r²SCAN+rVV10 predicts that the cobalt niobium selenide CoNb2Se6 (C2/m) has a nearest neighbours (Co–Se) of 2.32 Å and a nearest neighbours (Nb–Se) of 2.60 Å.
r2SCAN gives Y3(BO3)S3 (P-1) a nearest neighbours (B–O) of 1.37 Å, a nearest neighbours (Y–O) of 2.23 Å and a nearest neighbours (Y–S) of 2.72 Å.